| Formula | Symmetry | Case | Method | Remark | Energy difference ΔE relative to the ferromagnetically initialised solution [meV per Cr atom] |
|---|---|---|---|---|---|
| CrPd8 | I4/mmm | NSP calculation | r2SCAN | doubtful: it includes the strain energy of another functional's geometry | 1184 |
| CrZn3Se4 | P-43m | spins alternating (111) planes | r2SCAN | doubtful: it includes the strain energy of another functional's geometry | 7.30 |
| CrIBr2 | C2 | no spin | r2SCAN | doubtful: it includes the strain energy of another functional's geometry | 2417 |
| Sr2CrTaO6 | Fm-3m | no spin | LAK | doubtful: it includes the strain energy of another functional's geometry | 2690 |
| CrPtF6 | P-1 | spins alternating (010) planes | HISS | doubtful: it includes the strain energy of another functional's geometry | -1.01 |
| Au6CrIn | P4/mmm | NSP calculation | WC | doubtful: it includes the strain energy of another functional's geometry | 1579 |
| YLuCr2O8 | I-4m2 | no spin | optB86b-vdW | doubtful: it includes the strain energy of another functional's geometry | 155.4 |
| PdCrSe4 | P2/m | spins alternating (001) planes | mBEEF | doubtful: it includes the strain energy of another functional's geometry | -2.37 |
| Cr3Se2Te2 | C2/m | ferromagnetic (010) planes stacked antiferromagnetically | HSE06 | doubtful: it includes the strain energy of another functional's geometry | 88.05 |
| CrF6Hf | I4/mmm | ferromagnetic (001) planes stacked antiferromagnetically | PBEsol+U | doubtful: it includes the strain energy of another functional's geometry | 0.50 |
| CrN4NbZr2 | I-4m2 | NSP calculation | r2SCAN | doubtful: it includes the strain energy of another functional's geometry | 1238 |
| NbW4CrN6 | P-6m2 | spins alternating (0001) planes | PBEsol | doubtful: the cells may be in different spin or electronic states, so their differences needn't come from the stated change | 0.75 |
| AgCr3Se8 | C2/m | ferromagnetic (010) planes stacked antiferromagnetically | r2SCAN+rVV10 | doubtful: it includes the strain energy of another functional's geometry | 44.46 |
| Cr2Pd3Pt3 | Fmmm | NSP calculation | LDA | doubtful: it includes the strain energy of another functional's geometry | 588.1 |
| CrCsH6MgRb | P3m1 | ferromagnetic (10-10) planes stacked antiferromagnetically | HSEsol | doubtful: it includes the strain energy of another functional's geometry | -2.12 |
| CrGaBr2F | P4/mmm | spins alternating (001) planes | HSE06 | doubtful: it includes the strain energy of another functional's geometry | -20.21 |
| CrZn3 | I4/mmm | ferromagnetic (100) planes stacked antiferromagnetically | HSE06 | doubtful: it includes the strain energy of another functional's geometry | 83.76 |
| Cl2CrF4La | I4/mmm | ferromagnetic (101) planes stacked antiferromagnetically | HSE06 | doubtful: it includes the strain energy of another functional's geometry | -0.43 |
| β-CrO4P | - | ferromagnetic (001) planes stacked antiferromagnetically | optB88-vdW | doubtful: it includes the strain energy of another functional's geometry | -29.53 |
| C4Cr5Nb3 | P4mm | NSP calculation | optPBE-vdW | doubtful: it includes the strain energy of another functional's geometry | 39.36 |
| CrHfNaTe4 | Cm | ferromagnetic (010) planes stacked antiferromagnetically | HISS | doubtful: it includes the strain energy of another functional's geometry | -0.78 |
| CrPt3 | I4/mmm | spins alternating (110) planes | r2SCAN | doubtful: it includes the strain energy of another functional's geometry | -68.14 |
| Cr2O5Sr2 | Pmmm | NSP calculation | revTPSS | doubtful: it includes the strain energy of another functional's geometry | 467.8 |
| CrPt5P | P4/mmm | spins alternating (100) planes | LDA | doubtful: it includes the strain energy of another functional's geometry | 117.3 |
| CrCs2H6Li | P-3m1 | ferromagnetic (10-11) planes stacked antiferromagnetically | revTPSS | doubtful: it includes the strain energy of another functional's geometry | -4.06 |
| layered CrLiO2 | R-3m | ferromagnetic (0001) planes stacked antiferromagnetically | r2SCAN | doubtful: it includes the strain energy of another functional's geometry | -0.07 |
| CrF6Nb | P4/mmm | NSP calculation | LDA | doubtful: it includes the strain energy of another functional's geometry | 1189 |